DFT results

Within r2SCAN with HSE06 band edges, I on S's site in Zn4SeS3 (space group P-43m) (an ordered alloy) (remark: this method missed its lab check) is found to have a max. stable charge state q of 1 e and a lowest charge state that is stable of 0.00 e. Within r2SCAN+rVV10, the reaction O-H* + O-Y(OH)2* → (O)2Y(OH)* + H2O (condensation; following O-H* + YCp3 → O-Y(C5H5)2* + CpH and then O-Y(C5H5)2* + H2O → O-Y(C5H5)(OH)* + CpH and then O-Y(C5H5)(OH)* + H2O → O-Y(OH)2* + CpH; the grafted Y is bonded to two O and one OH of the surface) on amorphous SiO2 with 4.1 OH per nm² (1.45 nm² cell) (remark: a surface group had already gained or lost an atom, unlike in the equation; may be largely strain; one patch of a glass that a learned potential made; the starting fragment isn't quite the equation's) is found to have a top of the slab's occupied states referenced to vacuum after the step once any gaseous product has left of -7.16 eV, an E_LUMO of the reacted slab vs. vacuum (any gas-phase product removed) of -1.51 eV and a μ_after − μ_before for the surface in this step (per cell, outward component, without any gaseous product) of 0.67 e Å. Within r2SCAN+rVV10//rev-vdW-DF2, the elementary step CHOH* → CH* + OH* over Mo/Si-terminated MoSi2(110) (tetragonal phase) (remark: not checked against measurements) is found to have a reaction energy for separately adsorbed reactants and products of -2.20 eV. The band of the scissor of NH2 bonded to Si (2 modes per cell) at the reacting site before the step N-H* + SiH3(NiPr2) → N-SiH3* + HNiPr2 on β-Si3N4(0001) with 6.0 NH2 and 6.0 NH per nm² (1.5 nm² cell) was studied in PBEsol (remark: not checked against measurements; rough, from few k-points), where its total in-plane IR intensity per cell (both components added) equals 21 km/mol. the reaction AlCl2* + CuI* → AlCl2I* + Cu* on Al/Cu-terminated η2-CuAl(001) (axes b < c < a) was studied in optB88-vdW//rev-vdW-DF2 (remark: the same calculation in rev-vdW-DF2 missed its lab check; the saddle is only one stage's, and another may be higher; DFT didn't follow the whole path), where its activation energy relative to the separately adsorbed reactants equals 0.37 eV. Within PBEsol on HSE06 geometries, a Ta_Hf-C_O pair in baddeleyite-type HfO2 (charge +2, spin 1/2, on the O site with 3 Hf at a mean 2.08 Å, about C1 symmetry, nucleus: O with 1 Ta at 2.01 Å and 2 Hf at 2.11 to 2.20 Å, 2.6 Å from the atom with the most spin) is found to have an isotropic hyperfine parameter a for ¹⁷O of -10.5 MHz, an anisotropic ¹⁷O hyperfine coupling constant b (A∥ = a + 2b) of -9.43 MHz, a nuclear quadrupole coupling constant of ¹⁷O of -1.66 MHz and a net unpaired spin inside the atomic Voronoi polyhedron of 0.066 electrons. The removal of one surface atom as TaH(g) on clean (100) surface of cubic TaN after uptake of 7.8 H atoms/nm² (simulation cell with a 0.77 nm² cross-section parallel to the surface) was studied in RPBE//r2SCAN+rVV10 (remark: not checked against measurements; a rebuilt layer, which a real surface needn't reach; an upper bound; r2SCAN+rVV10's magnetism here may be an artefact; the starting surface has a lower form), where its removal energy of the most easily removed site found, with surface species providing any ligands equals 7.41 eV. the reaction Ni(PF3)4(g) + 2 SiH3N(CH3)2(g) → NiSi2(s) + 2 HN(CH3)2(g) + 4 PF3(g) + 2 H2(g) was studied in optB88-vdW//rev-vdW-DF2 (remark: this method missed its lab check, putting depositions too far uphill), where its ΔE_elec of reaction equals 1.38 eV, its ΔG_rxn (200 °C, each gas at 1 bar) equals -2.13 eV, its ΔG_rxn (300 °C, each gas at 1 bar) equals -2.82 eV and its ΔG_rxn (400 °C, each gas at 1 bar) equals -3.50 eV. Pd_Si in Si was studied in DD-RSH-CAM (remark: less sure for a partly filled d or f shell), where its (+/0) donor level above the valence band equals 0.39 eV and its (+/0) donor level below the conduction band equals 0.70 eV. Experiment gives Si (Fd-3m) a defect level above the valence band of 0.32 eV (for Pd, donor, defect configuration uncertain, Hall effect or DLTS) and a defect level above the valence band of 0.31 eV (single crystal, for Pd, donor, substitutional, DLTS). Aluminum-site vanadium in alpha-Al2O3 (space group R-3c) (charge q = 0, 2S = 2, n_def = 1×10²⁰ cm⁻³, T = 300 K, BTE-RTA) was studied in r2SCAN + T-matrix and Boltzmann transport (remark: this method missed its lab check; leaves out scattering by the defect's spin or reorientation), where its phonon frequency at 50% cumulative lattice thermal conductivity equals 4.7 THz and its phonon MFP at 50% thermal conductivity accumulation equals 55 nm. Within r2SCAN-D4/SMD//B3LYP-D4, the aqueous-phase reaction between SiH2(CH3)2 and H2O forming SiH(OH)(CH3)2 and H2 (purely implicit solvation in pure water, undissociated molecules at 1 M) (remark: checked against only a few measurements) is found to have a change in Gibbs energy on reaction at 25 °C of -77.6 kJ mol⁻¹. the reaction (CH3)3CNH2* → CH3C(CH2)(CH3)NH2* + H* on Mo(110) precovered with 1.7 C6H6 per nm² (1.75 nm² cell) was studied in rev-vdW-DF2 (remark: this method missed its lab check on clean surfaces' barriers; any barrier to entering the layer is left out), where its transition-state energy relative to the gas-phase reactant equals -0.55 eV. Within optB86b-vdW on r2SCAN geometries, yttrium diffusing by the vacancy mechanism in Cu (space group Fm-3m) (substitutional on the Cu site, paired with V_Cu) (remark: the same calculation in r2SCAN missed its lab check on differences between solutes) is found to have a diffusion activation energy at the equilibrium vacancy concentration of 1.26 eV and an E_a for diffusion at constant c_v of 0.12 eV. Within TASK, a vacancy on the Si site near the SiO2-on-4H-SiC(11-20) interface (in 4H-SiC, 3.8 Å from interface 1, site coordinated by 4 C) (remark: one site in one model; a metastable level in HSE06; the defect moves or rebonds away from this site; the same calculation in HSE06 missed its lab check) is found to have a Fermi level above the 4H-SiC VBM at which charge states +1 and -1 have equal formation energy of 1.38 eV. Co_i in 2H-MoTe2 was studied in HSE06 (remark: a lower state may be missing; this method missed its lab check on levels), where its 0–0 transition energy for electron capture starting from charge state +1 equals 0.86 eV, its reorganisation energy λ for electron capture by a centre of charge +1 equals 0.07 eV, its emission maximum assuming radiative electron capture by a center of charge +1 equals 0.79 eV and its full width at half maximum of the emission band at 300 K for electron capture at charge +1 equals 0.14 eV. Within RPBE on rescaled r2SCAN geometries, an isolated [0001] nanowire with a diameter of 0.65 nm, made of TaSi2 (space group P6_222) (modeled as a periodic Ta5Si10 cell of 15 atoms) (remark: not checked against measurements; partly reconstructed from the ideal cut) is found to have an energy per atom relative to the bulk crystal at 0 K of 0.957 eV per atom and an excess energy normalized by the nominal surface area at 0 K of 1.69 J/m². Within harmonic transition-state theory on rev-vdW-DF2, H2O* dissociation to OH* and H* on the Ir(111) surface with 1.9 preadsorbed EtCp ligands per nm² (1.61 nm² of surface per periodic cell) (remark: this method missed its lab check on clean surfaces' barriers) is found to have a log10(k_1/s⁻¹), forward step, T = 200 °C of 5.1, a log10(k_1/s⁻¹), forward step, T = 300 °C of 6.1, a log10(k_1/s⁻¹), forward step, T = 400 °C of 6.8, a 300 °C reverse rate constant per site at unit coverages, log10(k/s⁻¹) of 9.0 and a log10 of the unblocked reaction probability per gas-surface encounter at 300 °C (no blocking by the layer) of -4.2. the aqueous cleavage of the Si-O bond of SiF3-OGa(OH)2(H2O) (a cluster model of a silicate of Ga) by H3PO4 (3 further explicit waters, etchant at 1 mol/L, associative path) was studied in ωB97M-V/C-PCM//B3LYP-D4 (remark: this method missed its lab check; the metal has fewer neighbors than in many solids, so may react far more easily than its film; the metal may hold too few waters; forms with a further bridge, which can be much lower, were left out), where its Gibbs free energy barrier at 25 °C (largest rise from the reactants or any preceding minimum) equals 47.8 kJ mol⁻¹ and its log₁₀(k_TST/s⁻¹) per bond (25 °C, [etchant] = 1 M) equals 4.4. Within ωB97M-V//ωB97X-D3(BJ), the gas-phase reaction Ti(N(CH3)2)4 + Si(NH2)4 → Ti(N(CH3)2)3(NH2) + Si(NH2)3(N(CH3)2) (second reactant: a molecular model of an amino group; surface modeled: silicon nitride) (remark: not checked against measurements; DFT didn't confirm the whole path; a lower saddle may exist) is found to have a TS enthalpy at 298 K relative to separated reactants (singlet pathway, step 2 of 2) of 31.3 kJ mol⁻¹. *CH2N → *HCN + *H over Pt(111) was studied in optB88-vdW//rev-vdW-DF2 (remark: not checked against measurements), where its reaction energy for separately adsorbed reactants and products equals 0.15 eV. Within rev-vdW-DF2, the reaction Al(dmap)(CH3)* → Al(CH3)* + dmap* on Al-terminated NiAl(100) (dmap: 1-dimethylamino-2-propoxide) (remark: this method missed its lab check; the barrier may be far too high, as the path may not begin at the reactant's lowest pose; DFT didn't follow the whole path) is found to have a forward activation barrier from the adsorbed reactant of 0.53 eV. Within RPBE on rescaled rev-vdW-DF2 geometries, a layer of atomic O on the Ru(10-10) surface (14.4 O atoms/nm²) (remark: the same calculation in rev-vdW-DF2 missed its lab check on pure metals; metastable, as a structure with a displaced host atom lies lower) is found to have an average adsorption energy per O atom relative to H2O(g) − H2(g), negative if exothermic of 0.68 eV. Within r2SCAN on HSE06 geometries, H_i in Ge (at the measured lattice, charge 0, spin 1/2, about D3d symmetry, nucleus: H with 2 Ge at 1.67 to 1.68 Å, part of the defect, 1.67 Å from the atom with the most spin) (remark: this charge is never the stable one; probably depends on the cell's size) is found to have a ¹H Fermi contact coupling of -39.1 MHz, a ¹H dipolar hyperfine coupling T (A∥ = a_iso + 2T) of 9.99 MHz and a net unpaired spin inside the atomic Voronoi polyhedron of 0.063 electrons. Within optB86b-vdW on r2SCAN geometries, beryllium diffusing by the vacancy mechanism in AuAl2 (space group Fm-3m) (at an Al lattice site with a paired Al vacancy, rich limits bounded by the pure elements or by spontaneously forming vacancies, no competing compounds included) (remark: the same calculation in r2SCAN missed its lab check; diffusion in real samples may be far faster) is found to have an activation energy for diffusion including vacancy formation in the gold-rich limit of 2.21 eV and an activation energy for diffusion including vacancy formation in the aluminum-rich limit of 2.87 eV. A Si dangling bond (backed by two Si and one Ge, a centre of the Pb family) near the interface of SiO2 on Si0.75Ge0.25(001) strained to the silicon lattice (0.9 Å into the Si0.75Ge0.25 from interface 1, total charge 0, reaction: Si• + H2S → Si-SH + H) was studied in HISS + transition-state theory with a kT/h prefactor (remark: one path at one site in one model; the bonds that change differ from those named; the released atom ends up bonded, not free; an end point may not be fully relaxed; not checked against measurements), where its log10 of the ZPE-corrected forward rate constant in s⁻¹ at 125 °C equals 7.2, its log10 of the ZPE-corrected forward rate constant in s⁻¹ at 400 °C equals 9.8, its log10 of the backward rate constant in s⁻¹, including ZPE correction, at 125 °C equals 0.8 and its log10 of the backward rate constant in s⁻¹, including ZPE correction, at 400 °C equals 6.0. heavily Sb-doped diamond (Fd-3m, doping concentration 1.4 × 10²¹ cm⁻³, 0.781% of C lattice sites) (periodic neutral impurities, r2SCAN lattice of the undoped host) was studied in r²SCAN (remark: not checked against measurements), where its calculated band gap change due to dopant-induced lattice strain alone equals -0.059 eV. An In atom (bonded to 6 O at 2.09 to 2.36 Å) in amorphous In-Zn mixed oxide with a molar In-to-Zn ratio of 1:2 (pristine structure from quench run 5) was studied in LAK on r2SCAN geometries (remark: such values missed their lab check, which had only other elements; a learned potential made the glass; the sign means little, as η is near 1), where its C_Q(¹¹⁵In) equals 232 MHz. Within r2SCAN+rVV10//rev-vdW-DF2, SiH3Cl/RhSi(011) (MnP-type, b < a < c setting, Si-terminated) with 20.2 Rh/nm² preadsorbed (1.58 nm² of surface per periodic cell) (remark: the same calculation in rev-vdW-DF2 missed its lab check on clean surfaces; an adsorbed state may be short-lived; it may split as it lands) is found to have a binding energy to the surface (negative if bound) of -0.81 eV. As on C's site next to interstitial C in C (space group Fd-3m) (charge +2, C1 but nearly Cs symmetry, local vibrational mode: the highest of 3 found about its light atoms, mainly a stretch of C-C) was studied in HSE06 at r2SCAN's lattice, where its harmonic frequency ω equals 1870 cm^-1. Within B3LYP-D4/C-PCM, the first transition state in the aqueous cleavage of the Si-N bond of Si(NHSiH3)2(NH2)-NH2 (a cluster model of silicon nitride) by HO2⁻ (keeping its O-O bond) (3 further explicit waters, etchant at 1 mol/L, associative path; at this point: Si-O forms) is found to have a silicon–nitrogen separation along the bond to the leaving group of 1.748 Å, a magnitude of the imaginary wavenumber of 121 cm^-1, a r(Si–O, forming) of 2.476 Å and an attack angle relative to the bond to the leaving group of 80 °. Within r2SCAN+rVV10//rev-vdW-DF2, WOF4(ads) on Si-terminated t-WSi2(112) (H precoverage = 7.2 nm⁻²) (1.24 nm² of surface per periodic cell) (remark: the same calculation in rev-vdW-DF2 missed its lab check on clean surfaces) is found to have a binding energy to the surface (negative if bound) of -0.59 eV. Within HSE06 at r2SCAN's lattice, B on Si's site next to S on C's site in 4H-SiC (space group P63mc) (4H polytype, charge 0, C3v symmetry) is found to have a ⟨d(B–C)⟩ over 3 C neighbors of the defect B of 1.691 Å.